Calculated properties

Crystal  Space group  System  Method  Remark  Result
wurtzite GaN  P63mc  Al on Ga's site next to interstitial Be, charge +2, atom: Al with 4 N at 1.83 to 1.95 Å and 1 Be at 2.24 Å, part of the defect  DFT (r2SCAN)  -  QTAIM atomic charge of Al in the ground state 2.40 e
cleavage of the gallium-nitrogen (Ga-N) bond of the GaN model cluster Ga(NH$_{2}$)$_{2}$(NH$_{3}$)-NHGa(NH$_{2}$)$_{2}$(NH$_{3}$) by H$_{2}$O$_{2}$ in water, the O-O bond of H$_{2}$O$_{2}$ remaining whole  -  3 additional explicit water molecules, 1 M etchant, pathway in which the metal first binds the incoming group  PBE0-D3(BJ)/SMD//B3LYP-D4  this method missed its lab check; the metal has fewer neighbors than in many solids, so may react far more easily than its film; the metal may hold too few waters; ωB97M-V's barriers on metals are below measured ones; forms with a further bridge, which can be much lower, were left out  effective activation Gibbs energy at 25 °C (maximum rise above the lowest preceding minimum, reactants included) 39.8 kJ/mol; lg(k/s⁻¹) per bond from Eyring theory at 25 °C and c(etchant) = 1 mol/L 5.8
FeCl2(10-14)  -  reaction Fe(hfac)* + Cl* → Fe vacancy + FeCl(hfac)(g) at a top Fe atom (originally bonded to 5 Cl), 1.50 nm² cell  HSE06-D3(BJ)//r²SCAN+rVV10  not checked against measurements; includes a rearrangement of the surface; the vacancy's form may be peculiar to r2SCAN+rVV10  energy change on desorption of the etch product 2.83 eV
HfZrO4  Pc  Sc on Hf's site next to Sc on Hf's site, an ordered alloy, in its lowest form at each charge  hybrid DFT (HSE06)  the pair may not be bound; not checked against measurements  ε(0/-2) − E$_{VBM}$ at ΔV/V = -1.5% (hydrostatic) 1.330 eV; ε(0/-2) − E$_{VBM}$ at ΔV/V = +1.5% (hydrostatic) 1.357 eV; ε(0/-2) − E$_{VBM}$ at -2% biaxial (001) strain 1.356 eV; ε(0/-2) − E$_{VBM}$ at +2% biaxial (001) strain 1.330 eV; CTL (0/-2) referenced to the valence band edge at -1% strain, uniaxial loading along [100] 1.345 eV; CTL (0/-2) referenced to the valence band edge at +1% strain, uniaxial loading along [100] 1.338 eV
clean NiSi(010) (Pnma setting, b the shortest axis)  -  N atom (bonded to C and W) of intact adsorbed W(NtBu)2(NMe2)2, coverage = 0.44/nm2  RPBE ΔSCF on r²SCAN+rVV10 geometries  not checked against measurements; the thin slab distorts; the surface is metastable, as it has a lower form; partly dissociated, with a bond stretched by over 18%  core-level N 1s binding-energy shift (relative to N bonded to C and W in gaseous W(NtBu)2(NMe2)2, after adding the adsorbate-free surface's work function) -0.08 eV
the gas-phase protolysis W(CH3O)2Cl3 + CH3OH → W(CH3O)3Cl2 + HCl  -  -  PBE0-D3(BJ) on a saddle from the learned potential OrbMol-v2  not checked against measurements; DFT didn't confirm this saddle; strong spin-orbit coupling is left out  TS electronic energy relative to isolated reactants (doublet surface) -9.0 kJ/mol
W(110)/a-SiO$_{2}$/W(110) MIM structure with 1.8 added oxygen atoms per nm²  -  Si atom (bonded to 3 O at 1.65 to 1.70 Å and 2 W at 2.61 to 3.08 Å; 1.1 Å from the defect's centre; 2.4 Å into the amorphous SiO2 from the electrode's outer plane) at an O vacancy (1.7 Å into the amorphous SiO2 from the electrode's outer plane) in a stack  PBEsol ΔSCF on r²SCAN geometries  atoms' shifts narrowly missed their lab check; one small model of the interface; the stack has a lower, rebuilt form; without the defect, a final state screened by an electron from the metal, up to 1 eV under the poorly screened one; the frozen core made Si's shifts 12% too large in test molecules  Si 2p BE shift vs. the same atom without the defect -1.13 eV; Si 2p initial-state shift referenced to the same atom without the defect -0.26 eV; final-state contribution to the Si 2p core-level shift relative to the same atom without the defect -0.87 eV
tetragonal AlInP$_{2}$  #115  lanthanum at the aluminum position ($\mathrm{La_{Al}}$)  DD-RSH-CAM  -  stable dopant charge state q (the only one) 0.00 e
hydrogen interstitial (H_i) in a-In-Ga-Zn-O with In:Ga:Zn = 5:1:6  -  mean over samples, Fermi level at the conduction band minimum, against ½H$_{2}$  DD-PBE0  a learned potential made the glass; the activation energy is too high, to judge by measurements  sum of the lowest formation energy and the long-range migration barrier, charge +1 0.24 eV
otherwise H-terminated Si(001)-2×1  -  band of the symmetric Si-H stretch of SiH3 bonded to Si (one mode per cell) at the reacting site after the step Si2H6(g) → SiH3* + SiH3* (at the two atoms of one dimer (bare Si and bare C)), supercell cross-section 2.4 nm²  r²SCAN+rVV10  the product may have lower forms  harmonic frequency 2188 cm⁻¹; ν$_{anh}$ (Morse estimate) 2110 cm⁻¹; harmonic band position after H → D exchange 1559 cm⁻¹
θ-Al2O3  C2/m  vacancy of O next to interstitial H, charge 0, spin 1/2, on the O site with 3 Al at a mean 1.79 Å, about Cs symmetry, nucleus: O with 4 Al at 1.80 to 1.99 Å, 1.8 Å from the atom with the most spin, mean of 2 alike  PBEsol on HSE06 geometries  this charge is never the stable one  a$_{iso}$(¹⁷O) -46.5 MHz; uniaxial hyperfine constant b of the oxygen-17 nucleus (A∥ = a + 2b) -5.14 MHz; ¹⁷O quadrupole coupling constant -0.76 MHz; integrated spin magnetization in the atom's Voronoi volume 0.041 electrons
monoclinic HfO2  P21/c  La on Hf's site next to Nb on Hf's site, charge -1, spin 1/2, about C1 symmetry, nucleus: O with 1 Nb at 2.04 Å and 2 Hf at 2.07 to 2.12 Å, 2.04 Å from the atom with the most spin  hybrid DFT (HSE06)  -  ¹⁷O HFC principal value A$_{ii}$ (lowest in magnitude) -4.54 MHz; intermediate-magnitude principal value of the ¹⁷O hyperfine tensor 6.20 MHz; ¹⁷O HFC principal value A$_{ii}$ (greatest in magnitude) 8.16 MHz; core-polarisation term of the isotropic ¹⁷O HFCC 1.25 MHz
Cu diffusion along the coincidence interface of Ru(0001) with bcc Ta(110)  -  coincidence lattice with 6:5 surface cells, θ = 19.5°, ε(Ta) = 0.2%, -1.8%  DFT (PBEsol)  the same calculation in r2SCAN missed its lab check; an idealized interface; metastable, as the host can rebuild around the defect; may depend on the cell's width  E$_{m}$ of the Cu interstitial/interstitialcy along [01$\bar{1}$0] 1.22 eV
zinc-blende ZnS  F-43m  Pb on Zn's site  hybrid DFT (HSE06)  -  emission bandwidth at 300 K for electron capture by a center of charge +1 0.39 eV
the gas-phase reaction Hf(N(CH3)2)3Cp + Si(NH2)4 → Hf(N(CH3)2)3(NH2) + Si(NH2)3(cyclo[CHCHCHCHCH])  -  second reactant: a molecular model of an amino group; surface modeled: silicon nitride  PW6B95-D3(BJ)//ωB97X-D3(BJ)  not checked against measurements  enthalpy change from reactants to products at 298 K 143.4 kJ/mol
bare β-Mo2N(001)  -  ordered monolayer of the phosphonic acid C12H27O3P (R-PO(OH)2 → RPO3H* + ½ H2, R = dodecyl), 3.69 molecules per nm², 2 per cell  rev-vdW-DF2  not checked against measurements; r2SCAN+rVV10's magnetism here may be an artefact  bare-surface work function Φ$_{0}$ 4.14 eV
SiO2 on Si0.5Ge0.5(001) strained to Si  -  Si dangling bond (backed by two Si and one Ge, a model of the Pb1 centre) near the interface, 1.0 Å into the Si0.5Ge0.5 from interface 1, total charge 0, reaction: Si• + NH3 → Si-NH2 + H  DFT (r2SCAN)  one path at one site in one model; the bonds that change differ from those named; the released atom ends up bonded, not free; not checked against measurements  E$_{IS}$ relative to neutral DB + NH$_{3}$(g) 0.00 eV; transition-state energy, E$_{TS}$, with the bare neutral dangling bond and NH$_{3}$ in the gas phase as the energy zero 1.67 eV
cubic SnBaO$_{3}$  #221  cubic perovskite, [111] uniaxial-stress tensile loading, transverse and shear stresses relaxed  DFT (r2SCAN)  past the first instability in r2SCAN  shortest interatomic distance d(Ba–O) at the highest stress for pairs that were neighbours before straining 2.8 Å; maximum Ba–O bond length at peak stress (bonds as defined in the unstrained crystal) 3.60 Å; shortest interatomic distance d(Sn–O) at the highest stress for pairs that were neighbours before straining 2.28 Å; maximum Sn–O bond length at peak stress (bonds as defined in the unstrained crystal) 2.28 Å
elementary step Al(CH$_{3}$)$_{3}$Cl* + * → Al(CH$_{3}$)$_{2}$Cl* + CH$_{3}$* on W(110)  -  -  harmonic transition-state theory on optB88-vdW//rev-vdW-DF2  the same calculation in rev-vdW-DF2 missed its lab check on barriers  300 °C reverse rate constant per site at unit coverages, log10(k/s⁻¹) 9.5
monoclinic ZrO2  P21/c  Al on Zr's site next to a vacancy of O, charge 0, spin 1/2, on the O site with 3 Zr at a mean 2.09 Å, about C1 symmetry, nucleus: Zr with 7 O at 2.07 to 2.29 Å, 3.4 Å from the atom with the most spin  r²SCAN on HSE06 geometries  -  integrated spin magnetization in the atom's Voronoi volume 0.009 electrons
non-crystalline GaF$_{3}$  -  reaction Ga* + 3 F* + 2 PMe3(g) → Ga vacancy + GaF3(PMe3)2(g) at a top Ga atom (originally bonded to 5 F), 1.39 nm^2 surface supercell  ωB97M-V//r²SCAN+rVV10  not checked against measurements; one site of one small amorphous model  overall reaction energy per removed atom 0.60 eV
alpha-quartz SiO$_{2}$  #154  carbon–potassium complex ($\mathrm{C_{Si}}$–$\mathrm{K_{i}}$), charge 0, spin 1/2, about C1 symmetry, nucleus: Si with 4 O at 1.59 to 1.64 Å, 2.74 Å from the atom with the most spin  hybrid DFT (HSE06)  the isotropic part lacks core polarization  ²⁹Si A-tensor principal component of least magnitude -9.09 MHz; ²⁹Si A-tensor principal component of second-largest magnitude -9.19 MHz; silicon-29 hyperfine interaction along the principal axis of strongest coupling -14.1 MHz
polar orthorhombic (Pca2_1) HfO$_{2}$, Mg on 3.12% of cation sites, compensating O vacancies on 1.56% of O sites, uncompensated O vacancies on 1.56% of O sites  -  zero stress, single Hf$_{31}$MgO$_{62}$ SQS, lowest-energy unconstrained switching path found, 32 f.u. reversed  r²SCAN+rVV10  not checked against measurements; may be too high; a path that begins at a vacancy wasn't tried  ferroelectric switching energy barrier 55.5 meV per formula unit
CF2 adsorbed on a free monolayer of MoSe2  -  coverage 0.66 per nm², intact  rev-vdW-DF2//r²SCAN+rVV10  not checked against measurements  ΔE$_{ads}$ (negative means binding) -0.17 eV